{"compound": "clean Mo(110) surface", "system": "reaction AlEt3 → C6H14Al* + H* (by C-H scission; AlEt3 = triethylaluminium) at a full inhibitor layer of butanethiol (bound by BuSH → C4H9S* + ½ H2; 5.9 per nm²), 1.54 nm² cell, gas at 10 Pa", "method": "transition-state theory on optB88-vdW//r²SCAN+rVV10", "remark": "not checked against measurements; a structure isn't fully relaxed; from a constrained structure, not a true saddle; the inhibitors move aside, over an unknown barrier; with estimated vibrations", "activation energy for reaction out of the adsorbed state from the Arrhenius equation at 250 °C [eV]": 3.18, "log10 of the surface reaction rate constant relative to the adsorbed state, k in s⁻¹, T = 250 °C": -20.0, "log10 γ (γ = reaction probability per collision) at 250 °C": -31.7}
{"compound": "amorphous SiO2 with a methylated surface, used as a model of SiOCH, having 2.8 Si-CH3 and 1.4 OH per square nanometer", "system": "reaction O-H* + PCl3 → O-PCl2* + HCl, 1.45 nm² cell, gas at 10 Pa", "method": "transition-state theory on r²SCAN+rVV10", "remark": "this method missed its lab check on sticking probabilities; one patch of a glass that a learned potential made; the slab may have a lower form", "activation energy for reaction out of the adsorbed state from the Arrhenius equation at 250 °C [eV]": 1.39, "base-10 logarithm of the Arrhenius A factor for reaction from the adsorbed precursor state in s⁻¹ at 250 °C": 11.6, "log10 of the surface reaction rate constant relative to the adsorbed state, k in s⁻¹, T = 250 °C": -1.8, "log10 of the rate constant of the reverse reaction in s⁻¹ at 250 °C": -3.5, "log10 γ (γ = reaction probability per collision) at 250 °C": -14.1}
{"compound": "OH-terminated amorphous TiO2 (4.1 OH nm⁻²)", "system": "reaction O-[C6H11]* + Ru(EtCp)2 → O-Ru(EtCp)* + [C6H11]EtCp (Ru(EtCp)2 = bis(ethylcyclopentadienyl)ruthenium) at a full inhibitor layer of 3-hexyne (bound by hexyne + H* → C6H11*; 2.7 per nm²), 1.46 nm² cell, gas at 10 Pa", "method": "transition-state theory on r²SCAN+rVV10", "remark": "not checked against measurements; a higher saddle may lie on the way; an unconfirmed saddle; one patch of a glass that a learned potential made; with estimated vibrations", "activation energy for reaction out of the adsorbed state from the Arrhenius equation at 250 °C [eV]": 3.09, "base-10 logarithm of the Arrhenius A factor for reaction from the adsorbed precursor state in s⁻¹ at 250 °C": 12.7, "log10 of the surface reaction rate constant relative to the adsorbed state, k in s⁻¹, T = 250 °C": -17.1, "log10 of the rate constant of the reverse reaction in s⁻¹ at 250 °C": -2.5, "log10 γ (γ = reaction probability per collision) at 250 °C": -29.8}
{"compound": "amorphous Si3N4, surface groups: 4.3 NH2/nm² + 4.3 NH/nm²", "system": "reaction N-H* + Ru(EtCp)(dmpd) → N-Ru(EtCp)* + Hdmpd (Ru(EtCp)(dmpd) = (2,4-dimethylpentadienyl)(ethylcyclopentadienyl)ruthenium) at a full inhibitor layer of acetylacetone (enol) (bound by Hacac + NH2* → C5H7O2* + NH3; 3.4 per nm²), less one molecule per cell,, 1.16 nm² cell, gas at 10 Pa", "method": "transition-state theory on HSE06-D3(BJ)//r²SCAN+rVV10", "remark": "not checked against measurements; a higher saddle may lie on the way; crowded by its periodic images; from a constrained structure, not a true saddle; its edge-sharing tetrahedra may be unusually reactive; one patch of a glass that a learned potential made; the constraint may raise the top; the slab has a lower form; with estimated vibrations", "activation energy for reaction out of the adsorbed state from the Arrhenius equation at 250 °C [eV]": 3.19, "log10 of the surface reaction rate constant relative to the adsorbed state, k in s⁻¹, T = 250 °C": -16.5}
{"compound": "bare amorphous Al2O3", "system": "reaction [C4H12NSi]* + Hf(NMe2)4 → NMe2* + [C4H12NSi]Hf(NMe2)3* (Hf(NMe2)4 = tetrakis(dimethylamido)hafnium) at a full inhibitor layer of (dimethylamino)trimethylsilane (bound by SiMe3(NMe2) → SiC4H12N* + CH3*; 0.9 per nm²), 1.11 nm² cell, gas at 10 Pa", "method": "transition-state theory on rev-vdW-DF2//r²SCAN+rVV10", "remark": "not checked against measurements; a higher saddle may lie on the way; an unconfirmed saddle; one patch of a glass that a learned potential made; with estimated vibrations", "activation energy for reaction out of the adsorbed state from the Arrhenius equation at 250 °C [eV]": 1.17, "log10 of the surface reaction rate constant relative to the adsorbed state, k in s⁻¹, T = 250 °C": -0.5, "log10 of the rate constant of the reverse reaction in s⁻¹ at 250 °C": 4.6, "log10(r_fwd / s⁻¹) per site at 250 °C, reverse reaction neglected": -7.3}
{"compound": "bare Si(100), with buckled dimers (p(2×2))", "system": "reaction GeCl4 → GeCl3* + Cl*, 1.18 nm² cell, gas at 10 Pa", "method": "transition-state theory on HSE06-D3(BJ)//r²SCAN+rVV10", "remark": "r2SCAN+rVV10 missed its lab check on sticking probabilities; a lower path may exist; a lower, reacted state exists", "activation energy for reaction out of the adsorbed state from the Arrhenius equation at 250 °C [eV]": 0.12, "log10 of the surface reaction rate constant relative to the adsorbed state, k in s⁻¹, T = 250 °C": 11.1, "log10 of the rate constant of the reverse reaction in s⁻¹ at 250 °C": -15.4, "log10 γ (γ = reaction probability per collision) at 250 °C": -0.1}
{"compound": "clean Cu(111) surface", "system": "reaction [C4H9O3P]H* + Hf(OtBu)4 → [C4H9O3P]Hf(OtBu)3* + tBuOH (Hf(OtBu)4 = tetrakis(tert-butoxo)hafnium) at a full inhibitor layer of butylphosphonic acid (bound by BuPO3H2 → PC4H10O3* + ½ H2; 5.4 per nm²), less one molecule per cell,, 1.48 nm² cell, gas at 10 Pa", "method": "transition-state theory on r²SCAN+rVV10", "remark": "not checked against measurements; a higher saddle may lie on the way; an unconfirmed saddle; the reference layer relaxed to a lower form; with estimated vibrations", "activation energy for reaction out of the adsorbed state from the Arrhenius equation at 250 °C [eV]": 2.85, "base-10 logarithm of the Arrhenius A factor for reaction from the adsorbed precursor state in s⁻¹ at 250 °C": 12.7, "log10 of the surface reaction rate constant relative to the adsorbed state, k in s⁻¹, T = 250 °C": -14.8, "log10 γ (γ = reaction probability per collision) at 250 °C": -29.3}
{"compound": "amorphous HfO2 with 6.7 OH per nm²", "system": "reaction [C5H9O2]* + Hf(NMe2)4 → NMe2* + [C5H9O2]Hf(NMe2)3* (Hf(NMe2)4 = tetrakis(dimethylamido)hafnium) at a full inhibitor layer of pivalic acid (bound by tBuCOOH + OH* → C5H9O2* + H2O; 3.3 per nm²), 1.19 nm² cell, gas at 10 Pa", "method": "transition-state theory on optB88-vdW//r²SCAN+rVV10", "remark": "not checked against measurements; a higher saddle may lie on the way; an unconfirmed saddle; one patch of a glass that a learned potential made; with estimated vibrations", "activation energy for reaction out of the adsorbed state from the Arrhenius equation at 250 °C [eV]": 2.07, "log10 of the surface reaction rate constant relative to the adsorbed state, k in s⁻¹, T = 250 °C": -12.5, "log10(r_fwd / s⁻¹) per site at 250 °C, reverse reaction neglected": -20.2}
{"compound": "hydroxylated monoclinic ZrO2(-111), with 4.5 bridging OH per nm²", "system": "reaction C6H11O* + H2 → C6H12O + H* at a full inhibitor layer of 3-hexyne (bound by hexyne + H* → C6H11*; 3.0 per nm²), 1.33 nm² cell, gas at 10 Pa", "method": "transition-state theory on r²SCAN+rVV10", "remark": "this method missed its lab check on layers' densities and losses; a higher saddle may lie on the way", "activation energy for reaction out of the adsorbed state from the Arrhenius equation at 250 °C [eV]": 1.29, "base-10 logarithm of the Arrhenius A factor for reaction from the adsorbed precursor state in s⁻¹ at 250 °C": 11.5, "log10 of the surface reaction rate constant relative to the adsorbed state, k in s⁻¹, T = 250 °C": -1.0, "log10 of the rate constant of the reverse reaction in s⁻¹ at 250 °C": 12.6, "log10 γ (γ = reaction probability per collision) at 250 °C": -17.7}
{"compound": "Cu2O(100) with 5.6×10¹⁴ cm⁻² bridging OH (copper native oxide model)", "system": "reaction O-H* + hexyne → O-(hexyne·H)* (hexyne = 3-hexyne), 1.43 nm² cell, gas at 10 Pa", "method": "transition-state theory on optB88-vdW//r²SCAN+rVV10", "remark": "r2SCAN+rVV10 missed its lab check on sticking probabilities; a lower path may exist", "activation energy for reaction out of the adsorbed state from the Arrhenius equation at 250 °C [eV]": 1.36, "log10 of the surface reaction rate constant relative to the adsorbed state, k in s⁻¹, T = 250 °C": -1.8, "log10 of the rate constant of the reverse reaction in s⁻¹ at 250 °C": -5.5, "log10 γ (γ = reaction probability per collision) at 250 °C": -11.8}
{"compound": "amorphous WO3 with 4.1 OH per nm² (a model of tungsten's native oxide)", "system": "reaction Ru(C6H6)(chd) → Ru(C6H6)* + chd (Ru(C6H6)(chd) = (benzene)(1,3-cyclohexadiene)ruthenium), 1.46 nm² cell, gas at 10 Pa", "method": "transition-state theory on optB88-vdW//r²SCAN+rVV10", "remark": "r2SCAN+rVV10 missed its lab check on sticking probabilities; a lower path may exist; from a constrained structure, not a true saddle; its electronic state is in doubt; may be too low, as electrons probably enter the slab's coarsely sampled conduction band; one patch of a glass that a learned potential made; with estimated vibrations", "activation energy for reaction out of the adsorbed state from the Arrhenius equation at 250 °C [eV]": 1.49, "log10 of the surface reaction rate constant relative to the adsorbed state, k in s⁻¹, T = 250 °C": -1.6, "log10 γ (γ = reaction probability per collision) at 250 °C": -9.9}
{"compound": "amorphous Si2N2O with surface coverages of 1.7 nm⁻² for NH2, 3.4 nm⁻² for OH and 3.4 nm⁻² for NH", "system": "reaction O-H* + MoOCl4 → O-MoOCl3* + HCl, 1.18 nm² cell, gas at 10 Pa", "method": "transition-state theory on r²SCAN+rVV10", "remark": "this method missed its lab check on sticking probabilities; its edge-sharing tetrahedra may be unusually reactive; one patch of a glass that a learned potential made; the slab has a lower form", "activation energy for reaction out of the adsorbed state from the Arrhenius equation at 250 °C [eV]": 0.33, "base-10 logarithm of the Arrhenius A factor for reaction from the adsorbed precursor state in s⁻¹ at 250 °C": 11.6, "log10 of the surface reaction rate constant relative to the adsorbed state, k in s⁻¹, T = 250 °C": 8.4, "log10 γ (γ = reaction probability per collision) at 250 °C": 0.0}
{"compound": "TiN (100), bare", "system": "reaction [C3H7O]* + Ru(EtCp)2 → EtCp* + [C3H7O]Ru(EtCp) (Ru(EtCp)2 = bis(ethylcyclopentadienyl)ruthenium) at a full inhibitor layer of isopropanol (bound by iPrOH → C3H7O* + ½ H2; 5.0 per nm²), 1.78 nm² cell, gas at 10 Pa", "method": "transition-state theory on optB88-vdW//r²SCAN+rVV10", "remark": "not checked against measurements; from a constrained structure, not a true saddle; its electronic state is in doubt; with estimated vibrations", "activation energy for reaction out of the adsorbed state from the Arrhenius equation at 250 °C [eV]": 8.78, "log10 of the surface reaction rate constant relative to the adsorbed state, k in s⁻¹, T = 250 °C": -71.1}
{"compound": "bare Ru(0001)", "system": "reaction Hf(NEtMe)4 → C12H31HfN4* + H* (by C-H scission; Hf(NEtMe)4 = tetrakis(ethylmethylamido)hafnium) at a full inhibitor layer of acetic acid (bound by AcOH → C2H3O2* + ½ H2; 7.6 per nm²), 1.57 nm² cell, gas at 10 Pa", "method": "transition-state theory on optB88-vdW//r²SCAN+rVV10", "remark": "not checked against measurements; from a constrained structure, not a true saddle; the inhibitors move aside, over an unknown barrier; with estimated vibrations", "activation energy for reaction out of the adsorbed state from the Arrhenius equation at 250 °C [eV]": 3.83, "log10 of the surface reaction rate constant relative to the adsorbed state, k in s⁻¹, T = 250 °C": -27.2, "log10 γ (γ = reaction probability per collision) at 250 °C": -39.9}
{"compound": "clean Pt(111) surface", "system": "reaction butanal → C4H7O* + H* (by C-H scission), 1.07 nm² cell, gas at 10 Pa", "method": "transition-state theory on rev-vdW-DF2//r²SCAN+rVV10", "remark": "this method missed its lab check on sticking probabilities; its electronic state is in doubt", "activation energy for reaction out of the adsorbed state from the Arrhenius equation at 250 °C [eV]": 0.07, "log10 of the surface reaction rate constant relative to the adsorbed state, k in s⁻¹, T = 250 °C": 11.8, "log10 of the rate constant of the reverse reaction in s⁻¹ at 250 °C": 2.9, "log10 γ (γ = reaction probability per collision) at 250 °C": -0.9}
{"compound": "OH-terminated amorphous Ta2O5 (4.7 OH nm⁻²)", "system": "reaction OH* + AcOH → OAc* + H2O (AcOH = acetic acid), 1.27 nm² cell, gas at 10 Pa", "method": "transition-state theory on rev-vdW-DF2//r²SCAN+rVV10", "remark": "this method missed its lab check on sticking probabilities; an approximate top, which may be no true saddle; one patch of a glass that a learned potential made; the slab has a lower form; with estimated vibrations", "activation energy for reaction out of the adsorbed state from the Arrhenius equation at 250 °C [eV]": 0.29, "log10 of the surface reaction rate constant relative to the adsorbed state, k in s⁻¹, T = 250 °C": 9.7, "log10 of the rate constant of the reverse reaction in s⁻¹ at 250 °C": 12.7, "log10 γ (γ = reaction probability per collision) at 250 °C": 0.0}
{"compound": "native cobalt oxide, modelled as wurtzite CoO(0001) with 5.7 bridging OH/nm²", "system": "reaction Mo(CO)6 → Mo(CO)5* + CO, 1.40 nm² cell, gas at 10 Pa", "method": "transition-state theory on HSE06-D3(BJ)//r²SCAN+rVV10", "remark": "r2SCAN+rVV10 missed its lab check on sticking probabilities", "activation energy for reaction out of the adsorbed state from the Arrhenius equation at 250 °C [eV]": 1.39, "log10 of the surface reaction rate constant relative to the adsorbed state, k in s⁻¹, T = 250 °C": -1.6, "log10 of the rate constant of the reverse reaction in s⁻¹ at 250 °C": 9.7, "log10 γ (γ = reaction probability per collision) at 250 °C": -12.9}
{"compound": "bare W(110)", "system": "reaction MoOCl4 → MoOCl3* + Cl* at a full inhibitor layer of butylphosphonic acid (bound by BuPO3H2 → PC4H10O3* + ½ H2; 5.4 per nm²), 1.48 nm² cell, gas at 10 Pa", "method": "transition-state theory on optB88-vdW//r²SCAN+rVV10", "remark": "not checked against measurements; each molecule is taken to wait as the bound ion; from a constrained structure, not a true saddle; the adsorbed precursor is ionized, so this holds only at about one per cell; the inhibitors move aside, over an unknown barrier; the top may be a constrained point on the way into the layer; with estimated vibrations", "activation energy for reaction out of the adsorbed state from the Arrhenius equation at 400 °C [eV]": 1.61, "log10 of the surface reaction rate constant relative to the adsorbed state, k in s⁻¹, T = 400 °C": 0.1, "log10(r_fwd / s⁻¹) per site at 400 °C, reverse reaction neglected": 0.1}